DFT results

Within PBEsol, ordered Ga0.8Al0.2As in Imm2 is found to have a CBM effective mass of 0.04 mₑ.
AgAcOS in P4/nmm was studied in MS2, where its CBM effective mass equals 0.26 mₑ.
Within PBEsol, LaBr2Cl in Cmcm is found to have a CBM effective mass of 2.92 mₑ.
Within r2SCAN, SnCrO4 in P213 (remark: doubtful) is found to have a CBM effective mass of 6.44 mₑ.
ordered Sn0.25Ge0.5Si0.25O2 in Cmmm was studied in SG4, where its CBM effective mass equals 0.25 mₑ.
Pb3HgS3Se in R3m was studied in LDA (remark: doubtful), where its CBM effective mass equals 0.20 mₑ.
Within PBEsol, Al4In3P4As3 in R3m is found to have a CBM effective mass of 0.35 mₑ.
Within PBEsol, HgSrF4 in P4/mmm (superlattice period 1 + 1) is found to have a CBM effective mass of 0.49 mₑ.
Rb2CaMgF6 in Fm-3m was studied in r2SCAN+D3(BJ), where its CBM effective mass equals 0.48 mₑ.
Within r2SCAN+rVV10, ordered MgSi0.5Ge0.5P2 in I-4 is found to have a CBM effective mass of 0.38 mₑ.
NaMoAl2F6 in Fm-3m was studied in HISS, where its CBM effective mass equals 0.50 mₑ.
Within HSE06, ordered Cd0.2Zn0.8S0.6Se0.4 in R3m is found to have a CBM effective mass of 0.17 mₑ.
RbCsPtC2 in P3m1 was studied in LDA, where its CBM effective mass equals 0.31 mₑ.
Cu2InAlO4 in C2/m was studied in PBEsol+U, where its CBM effective mass equals 0.38 mₑ.
Within rVV10, Ge2NiCl6 in P-3 is found to have a CBM effective mass of 2.60 mₑ.
Within r2SCAN, ZnLiH3 in R-3c is found to have a CBM effective mass of 0.45 mₑ.
SnCu2Cl6 in R-3 was studied in r2SCAN+D3(BJ), where its CBM effective mass equals 0.45 mₑ.
Within PBEsol, ordered FrKBr1.5Cl0.5 in Pm is found to have a CBM effective mass of 0.35 mₑ.
AgLi3Ge2O6 in P21 was studied in r2SCAN+D3(BJ), where its CBM effective mass equals 0.45 mₑ.
Mo3S5Te in Cm was studied in GFN1-xTB (tight binding) (remark: doubtful: it relaxed to a cell whose proportions differ from the given one's by over 8%), where its CBM effective mass equals 1.28 mₑ.
Within PBEsol, Zn3SnSe4 in R3m is found to have a CBM effective mass of 0.56 mₑ.
AlLi3P2 in Ibam was studied in PBEsol, where its CBM effective mass equals 0.59 mₑ.
BaCd2C3N6 in C2/m was studied in MS0, where its CBM effective mass equals 0.70 mₑ.
Rb2GeF4Br2 in I4/mmm was studied in r2SCAN+rVV10, where its CBM effective mass equals 0.59 mₑ.
ordered Rb0.5Na0.5LiSe in P4mm was studied in r2SCAN, where its CBM effective mass equals 0.31 mₑ.
Within GLLB-SC, Ba4AsSe2F in P2/m (remark: doubtful) is found to have a CBM effective mass of 0.45 mₑ.
Ca2Zn3O5 in R3m was studied in rVV10, where its CBM effective mass equals 0.23 mₑ.
AcLaTl2SeS3 in Pm was studied in optB86b-vdW (remark: doubtful), where its CBM effective mass equals 0.82 mₑ.
AgAlSnS4 in I-4 was studied in BEEF-vdW, where its CBM effective mass equals 0.28 mₑ.
Within HLE17, ordered Mg0.2Hg0.4Zn0.4O in R3m is found to have a CBM effective mass of 0.16 mₑ.
Within r2SCAN, Be3Zn3Se5Te in P3m1 is found to have a CBM effective mass of 0.18 mₑ.
Within HSE06, BiCdInCl6 in P312 (remark: doubtful) is found to have a CBM effective mass of 1.01 mₑ.